{"formula": "Zr5BSb3", "sg": "P63/mcm", "case": "(10-10) surface", "xc": "the study of adsorption in BEEF-vdW (on RPBE's structures)", "spread of the adsorption energy of H over BEEF-vdW's ensemble [eV]": 0.07, "spread of the adsorption energy of OH over BEEF-vdW's ensemble [eV]": 0.23, "spread of the adsorption energy of H less that of OH over BEEF-vdW's ensemble [eV]": 0.17}
{"formula": "Hf5ZrN5", "sg": "C2/m", "case": "interstitial O", "xc": "r²SCAN", "change of the cell's net moment with one O atom added [μB]": 0.00}
{"formula": "GaCoLa4", "sg": "C2/c", "xc": "r2SCAN+rVV10", "remark": "the magnetic order is undecided", "largest atomic moment [μB]": 0.69, "magnetisation [T]": 0.03, "size of the spin polarisation at Fermi level [%]": 8, "lead of parallel spins over the best other order [meV per magnetic atom]": 3}
{"formula": "AlHfAu2", "sg": "Fm-3m", "xc": "r²SCAN", "calculated band gap [eV]": 0.00}
{"formula": "Sc2TaC3", "sg": "Immm", "xc": "r²SCAN", "net moment [μB per atom]": 0.00}
{"formula": "CaFe2O4-type La2BaO4", "xc": "DD-r2SCANH with spin-orbit coupling", "calculated band gap [eV]": 5.43}
{"formula": "Sn8RhGe15O48", "sg": "P1", "xc": "r²SCAN", "shear modulus [GPa]": 48, "Young's modulus [GPa]": 118}
{"formula": "Lu8AgGe3O20", "sg": "P1", "xc": "r²SCAN", "density [g/cm³]": 7.93, "energy above competing phases [meV/atom]": 102, "cohesive energy [eV/atom]": 6.19}
{"formula": "CaGe3S4", "sg": "Pm", "xc": "DD-RSH-CAM with spin-orbit coupling", "calculated band gap [eV]": 1.06}
{"formula": "hexagonal C40 titanium disilicide", "case": "(10-10) surface plane", "xc": "r²SCAN", "work function [eV]": 3.82, "measured": "TiSi2 (Fddd): work function 4 eV (approximate mid-value of reported values)"}
{"formula": "Al8V", "sg": "I4/mmm", "xc": "r²SCAN", "energy of formation [eV per atom]": -0.06}
{"formula": "Ag2SiTe3", "sg": "Imm2", "xc": "r2SCAN+rVV10", "energy of the cheapest swap of two unlike atoms [eV]": 1.06}
{"formula": "CuPdMg3", "sg": "Cmcm", "xc": "GGA-PBEsol", "bulk modulus [GPa]": 67}
{"formula": "SnBe7Cd24Se32", "sg": "P-43m", "xc": "GGA-PBEsol", "net moment [μB per atom]": 0.00}
{"formula": "Cd5OS4", "sg": "I-4", "case": "(210) surface plane, slab: large", "xc": "the study of adsorption in HSE06+D4 (starting from r2SCAN's structures)", "remark": "at this coverage", "adsorption energy of H by HSE06+D4 [eV]": -0.03}
{"formula": "α-quartz beryllium fluoride", "sg": "P3_121", "xc": "HSE", "calculated band gap [eV]": 11.05}
{"formula": "TiPt2Si", "sg": "P6_3/mmc", "xc": "r²SCAN", "density [g/cm³]": 12.54, "energy above competing phases [meV/atom]": 85, "cohesive energy [eV/atom]": 6.09, "states at Fermi level [per eV per atom]": 0.70}
{"formula": "BaCaSi", "sg": "Pnma", "xc": "HSE", "calculated least direct gap [eV]": 0.64, "calculated band gap with spin-orbit coupling [eV]": 0.64}
{"formula": "K16Na16SnO3(TeO3)15", "sg": "P3", "xc": "r²SCAN", "volume [Å³ per atom]": 17.7}
{"formula": "Ni15VGe4", "sg": "P4/mmm", "xc": "r²SCAN", "energy of formation [eV per atom]": -0.24}
{"formula": "PdPtSi2", "sg": "P21/m", "xc": "r²SCAN", "remark": "+0.72 eV on another face", "adsorption energy of H less that of CO by r2SCAN [eV]": 0.01}
{"formula": "Y2Si4CN6", "sg": "P2_1/c", "case": "site: Y2", "xc": "a calculation of Ce³⁺'s light (r2SCAN+U ΔSCF and a learned potential's force constants)", "width of each of Ce³⁺'s two emission bands at 300 K [meV]": 288}
{"formula": "Ho3Ge4Si", "sg": "P-62c", "xc": "r²SCAN", "energy of formation [eV per atom]": -0.76}
{"formula": "Fe4Co5", "sg": "I4/mmm", "xc": "r2SCAN+rVV10", "energy of formation [eV per atom]": -0.14}
{"formula": "Al35MoN36", "sg": "P3m1", "xc": "HSEsol", "calculated band gap [eV]": 1.71}
{"formula": "In8PdBi8Sr7Ba8O48", "sg": "P1", "xc": "B3LYP", "density [g/cm³]": 7.11, "energy above competing phases [meV/atom]": 33}
{"formula": "V6O13 (hexavanadium tridecaoxide)", "sg": "C2/m", "xc": "r²SCAN", "bulk modulus [GPa]": 184}
{"formula": "Co2NbGa", "sg": "Fm-3m", "case": "(111) surface", "xc": "r²SCAN", "work function [eV]": 4.75}
{"formula": "Ir3DyB2", "sg": "P6/mmm", "xc": "r²SCAN", "remark": "4f moments left out", "net moment [μB per atom]": 0.00}
{"formula": "Al2Pr2Ge", "sg": "Immm", "case": "(010) surface plane", "xc": "the study of adsorption in HSE06+D4 (starting from r2SCAN's structures)", "adsorption energy of O by HSE06+D4 [eV]": -2.56}
{"formula": "SnGaLa", "sg": "P3m1", "xc": "r2SCAN+rVV10", "bulk modulus [GPa]": 64}
{"formula": "Re2NdSi2B", "sg": "P4/mmm", "xc": "r²SCAN", "bulk modulus [GPa]": 187}